DFT results

Within optB88-vdW, Ge2Sb2Se5 [Cm, monoclinic] (+1.6% biaxial strain in the (010) plane) is found to have a V/N of 28.7 Å3/atom.